Calculated properties

Crystal; Symmetry; Case; Functional; Result; experimental value
La2NiTcO6; #14; -; r2SCAN+U; "calculated density 7.06 g/cm^3; decomposition energy (negative if stable) 19 meV per atom"; -
RbAlF4; P4/mmm; -; r²SCAN; "calculated density 3.73 g/cm^3; decomposition energy (negative if stable) -16 meV per atom; atomisation energy per atom 4.96 eV atom⁻¹"; -
Ti2N; Pnma; -; r²SCAN; "calculated density 4.93 g/cm^3; decomposition energy (negative if stable) 14 meV per atom; atomisation energy per atom 6.16 eV atom⁻¹; electronic DOS g(EF) 0.49 per eV per atom"; Ti2N (P42/mnm): density 4.913 g/cm³ (X-ray density)
WIBr2; #63; -; r2SCAN+U+rVV10; "calculated density 6.02 g/cm^3; decomposition energy (negative if stable) 12 meV per atom"; -
diniobium trioxide; #167; -; PBEsol; "calculated density 6.82 g/cm^3; electronic DOS g(EF) 0.91 per eV per atom"; -
Co2BeSi2; #116; -; r²SCAN; "calculated density 5.60 g/cm^3; atomisation energy per atom 4.75 eV atom⁻¹; electronic DOS g(EF) 0.076 per eV per atom"; -
LiCrTe2; #164; -; r²SCAN; "calculated density 5.54 g/cm^3; decomposition energy (negative if stable) -17 meV per atom; atomisation energy per atom 3.15 eV atom⁻¹"; -
Ba2CoO3; P4/nmm; -; r2SCAN+U; "calculated density 6.11 g/cm^3; decomposition energy (negative if stable) 58 meV per atom"; -
BaCrAs; #129; -; r²SCAN; "calculated density 5.61 g/cm^3; decomposition energy (negative if stable) 110 meV per atom; atomisation energy per atom 3.57 eV atom⁻¹; electronic DOS g(EF) 0.07 per eV per atom"; -
Tl4Hg3O4; #10; -; r2SCAN+rVV10; "calculated density 10.03 g/cm^3; decomposition energy (negative if stable) 19 meV per atom; atomisation energy per atom 2.66 eV atom⁻¹"; -
lithium beryllium silicate; #82; -; r²SCAN; "calculated density 2.72 g/cm^3; decomposition energy (negative if stable) 18 meV per atom; atomisation energy per atom 5.69 eV atom⁻¹"; Li2BeSiO4 (liberite, Pc): density 2.688 g/cm³
lithium rubidium molybdate; #173; -; r²SCAN; "calculated density 3.34 g/cm^3; decomposition energy (negative if stable) 5 meV per atom; atomisation energy per atom 5.07 eV atom⁻¹"; -
rhenium(IV) fluoride; #43; -; r²SCAN; "calculated density 6.45 g/cm^3; atomisation energy per atom 4.42 eV atom⁻¹"; ReF4 (phase not stated): density 7.49 g/cm³
V3Pt; #221; without spin polarization; r²SCAN; "calculated density 10.46 g/cm^3; atomisation energy per atom 5.19 eV atom⁻¹; electronic DOS g(EF) 1.622 per eV per atom"; -
Na4HgCd2Al; P-4m2; no spin; r²SCAN; "calculated density 4.93 g/cm^3; atomisation energy per atom 1.40 eV atom⁻¹; electronic DOS g(EF) 0.34 per eV per atom"; -
AuCu3-type ThIn3; -; -; r²SCAN; "calculated density 9.06 g/cm^3; decomposition energy (negative if stable) -120 meV per atom; atomisation energy per atom 3.73 eV atom⁻¹; electronic DOS g(EF) 0.58 per eV per atom"; density 9.25 g/cm³ (L12, 298 K, X-ray powder diffraction)
CsTaN2; #122; -; r²SCAN; "calculated density 6.66 g/cm^3; decomposition energy (negative if stable) -251 meV per atom; atomisation energy per atom 5.68 eV atom⁻¹"; -
BaCo3O6; #148; -; r2SCAN+U; "calculated density 5.32 g/cm^3; decomposition energy (negative if stable) 8 meV per atom"; -
EuBiSe2F; #129; -; r²SCAN; "calculated density 7.32 g/cm^3; atomisation energy per atom 4.02 eV atom⁻¹; electronic DOS g(EF) 1.00 per eV per atom"; -
Y2Mg7S10; #2; -; PBE; "calculated density 2.93 g/cm^3; decomposition energy (negative if stable) 24 meV per atom; atomisation energy per atom 4.20 eV atom⁻¹"; -
Ba2HgGe; #225; -; r²SCAN; "calculated density 6.62 g/cm^3; decomposition energy (negative if stable) 15 meV per atom; atomisation energy per atom 2.74 eV atom⁻¹; electronic DOS g(EF) 0.041 per eV per atom"; -
Hf4Fe2In3Sn2; #10; -; r²SCAN; "calculated density 10.55 g/cm^3; decomposition energy (negative if stable) 54 meV per atom; atomisation energy per atom 4.65 eV atom⁻¹; electronic DOS g(EF) 0.33 per eV per atom"; -
Ca5Si2N6; #8; -; r²SCAN; "calculated density 3.08 g/cm^3; atomisation energy per atom 5.07 eV atom⁻¹"; -
Eu3(AsO4)2; R-3m; -; r²SCAN; "calculated density 6.77 g/cm^3; atomisation energy per atom 5.14 eV atom⁻¹; electronic DOS g(EF) 0.06 per eV per atom"; -